Calculated properties

W17Sb8 in P-3m1, no spin by r2SCAN+rVV10 → mean atomic volume 20 Å3/atom
cubic Li7AsO2 in Fd-3m by DFT (r2SCAN) → shear modulus μ 37 GPa, E-modulus 92 GPa
orthorhombic Cd2AlAsS2 in Pmn21 by r2SCAN+rVV10 → B0 66 GPa
monoclinic Sn2MoO7 in P21/c by r2SCAN+rVV10 → mean atomic volume 12 Å3/atom
tetragonal Ti2RuO6 in P42/mnm by DFT (r2SCAN) → crystallographic density Dx 5.13 g/cm^3, E_hull (compound itself excluded from the hull) 58 meV atom⁻¹, cohesive energy of the solid 6.19 eV/atom
monoclinic BiThO3 in C2/m by DFT (r2SCAN) → mean atomic volume 17 Å3/atom
double perovskite Ba2MnWO6 in Fm-3m by r2SCAN+U → B0 135 GPa
BiSbCl8 in P-1 by rev-vdW-DF2 → magnetic moment 0.0 Bohr magnetons per atom
triclinic Na4Fe2RuOsO12 in P-1 by r2SCAN+U → shear modulus μ 73 GPa, E-modulus 183 GPa
orthorhombic Zn3VO5 in Pmn21 by r2SCAN+U (remark: the magnetic order is undecided) → largest atom-resolved magnetic moment 0.75 μB, magnetisation μ0M 0.00 T, magnetic energy difference ΔE = E_other − EFM (lowest-energy other order) 0.0 meV per magnetic atom
tetragonal MoMn3Al2Ge2 in P-4m2 by DFT (r2SCAN) → formation energy per atom -0.1 eV/atom
tetragonal CrCo7Ga16 in P4/mmm, double counting: fixed, bands: pbesol, kelvin: 600 by PBEsol+DMFT at 600 K with a fixed double counting, paramagnetic → energy gap from paramagnetic DMFT 0.0 eV, local magnetic moment at long times in dynamical mean-field theory 2.82 μB, DMFT local moment μ_loc (instantaneous) 3.21 μB
Hf12W3Ir49 in Fm-3m by DFT (r2SCAN) → B0 315 GPa
monoclinic AgRuTaO5 in P21/c by DFT (r2SCAN) → formation energy per atom -1.8 eV/atom
PbMg2O4 in Pmma, light: lamp, lifetime: 1, gap: G0W0, bands: semilocal by AMSET (on r2SCAN's bands) → electron drift mobility in the PV cell 179.0 cm2/V·s, μp in the cell 2.3 cm2/V·s
orthorhombic Fe2Se3 in Cmc21 by DFT (r2SCAN) → maximal altermagnetic spin-splitting energy 0.20 eV, mean altermagnetic band splitting 0.033 eV, energy by which the lowest altermagnetic ordering is favored over its best non-AM competitor 15.6 meV per magnetic atom